Simulation summary

1. ReMo in Pm$\bar{3}$m: linear response in r2SCAN dimensionless e-ph coupling constant 1.49
2. NdSr$_{3}$Ge$_{4}$O$_{12}$ in Im$\bar{3}$m: r2SCAN+rVV10 bulk modulus 193 GPa
3. Hf$_{4}$Te$_{3}$Se$_{3}$S$_{2}$ in P3m1: r²SCAN total magnetic moment per atom 0.00 μB/atom
4. Al8Ti8Ta5Nb3O48 in Cm: Meep, on r2SCAN with the gap of HSE06 wire-grid polarizer extinction ratio at 193 nm 48.6 dB, wire-grid polarizer transmittance at 193 nm 27 %